Calculated properties

| compound | symmetry | case | functional | remark | result |
|---|---|---|---|---|---|
| AgCu2PS4 | Pmn21 | Ni substituting for Ag, 1 in 4 | r2SCAN | - | lattice constant a 7.542 Å; lattice constant b 6.237 Å; lattice constant c 6.147 Å; mean distance from the doped site to its 4 nearest neighbours 2.293 Å; change in volume per atom -2.128 % |
| NbVI6 | P-31m | - | r2SCAN+D3(BJ) | - | calculated gap between filled and empty levels 0.087 eV |
| In3B3P5As | P3m1 | - | r2SCAN | - | density of states within about 0.4 eV of the Fermi level 0.090 states/eV per atom |
| BeZn3HgTe5 | P1 | - | r2SCAN | - | formation energy -0.46 eV per atom |
| Zr2Fe8Si3Ge | Amm2 | - | rMS-RPBEl | doubtful: it includes the strain energy of another functional's geometry | formation energy -0.40 eV per atom |
| Co2Al | Cmmm | - | r2SCAN | - | net magnetic moment 0.87 μB per atom |
| Sc2IrPt | P4/mmm | (110) surface, 9.1 Å film | N12 | doubtful | density of states within about 0.2 eV of the Fermi level 0.637 states/eV per atom |
| TaMn2Ge | Fm-3m | (110) surface plane, 8.3 Å thin film | r2SCAN | - | mean distance to the nearest neighbour 2.612 Å; distance between the film's outermost nuclei 6.612 Å; shortest distance between two atoms 2.579 Å |
| CrMoFe8Rh2 | P-4m2 | - | GAM | doubtful | net magnetic moment 2.08 μB per atom |
| Ti2FeCoSb2 | I-42d | (110) surface, 8.3 Å film | PET-OMat-S (machine-learned potential) | - | surface energy 1.65 J/m² |
| A15 Ta3Au | Pm-3n | Mn dopant on an Au site (Mn_Au), 1-in-8 replacement | r2SCAN+rVV10 | doubtful: it includes the strain energy of another functional's geometry | substitution energy -0.19 eV |
| V7W2Mo2 | C2/m | (001) surface plane, 5.7 Å thin film | r2SCAN | - | density of states within about 0.2 eV of the Fermi level 0.993 states/eV per atom |
| Sc3InGa2Al4N10 | C2 | - | HSE06 | - | formation energy -1.20 eV per atom |
| Sr3Ca2Al5Sn | P-6m2 | - | LAK | - | density of states within about 0.4 eV of the Fermi level 0.366 states/eV per atom |
| Sr2Sb2O2Te3 | C2/m | - | PBEsol | - | volume 26.4 Å³ per atom |
| CaGa2Al | Pnma | neutral antisite Ca on the Ga sublattice (Ca_Ga) (4-fold site), 32 atoms per supercell, pure elements as reference | PBEsol | - | formation energy 1.41 eV |
| cobalt metaborate | C2/c | - | HISS | not the ground state | calculated widest gap near the Fermi level 5.523 eV; calculated gap between filled and empty levels 5.523 eV; largest spin moment on one atom 2.725 μB |
| GaAl2N2P | P3m1 | (11-20) surface plane, 10.0 Å thin film | BEEF-vdW | - | ionization potential 4.80 eV |
| ZrAuZn2 | Fm-3m | - | PBEsol | - | volume 16.1 Å³ per atom |
| Ac2S2Te | P-3m1 | (10-11) surface plane, 11.1 Å thin film | r2SCAN | - | ionization potential 2.92 eV |
| W3MoGe4Si4 | P4mm | - | r2SCAN | - | lattice constant a 3.267 Å; lattice constant c 15.99 Å |
| rock-salt YN | Fm-3m | Pd substituting for Y, 1 in 16 | r2SCAN+rVV10 | - | net spin moment of the cell 1 μB; largest spin moment on one atom 0.567 μB |
| Ba3MnN3 | P6_3/m | (0001) surface plane, 13.6 Å thin film | PBEsol | - | work function 2.33 eV |
| Ta6WC7 | C2/m | (100) surface plane, 9.8 Å thin film | r2SCAN | - | density of states within about 0.2 eV of the Fermi level 0.375 states/eV per atom |